Simulation summary

## Rb2PdAgF6 (I4/mmm, no. 139), neutral Rb monovacancy (VRb), 30 atoms/cell
PBEsol+DMFT results
largest paramagnetic-state d-shell local moment at long times: 1.332 μ_B
max. d-shell μ_inst: 1.609 μ_B